Simulation summary

Compound; Space group; Case; Method; Result
antifluorite Rb₂Se; Fm3̄m, no. 225; at p = 0.5 GPa; DFT-PBEsol; "Hill-averaged Poisson ratio 0.323; polycrystalline longitudinal sound velocity 2.820 km s⁻¹; aggregate shear-wave velocity VS 1.440 km s⁻¹; θD from elastic constants 139.8 K"
ordered Mg₀.₅Zn₀.₅Se; P3m1, no. 156; +1% equibiaxial strain in (0001); PET-MAD-S 1.6+D3(BJ) (machine-learned potential); "total energy per atom referenced to zero strain 1.528 meV/atom; ⟨σ∥⟩ (tension positive) 0.989 GPa"